Simulation summary

tetragonal CoNa₅SO₂ [P4/mmm], -0.5% biaxial strain in the (001) plane by PBE0 -> maximum site-projected spin moment 1.942 μ_B
hexagonal Ga₃RuGd₂ [P6₃/mmc] by PBE+U -> maximum site-projected spin moment 6.980 μ_B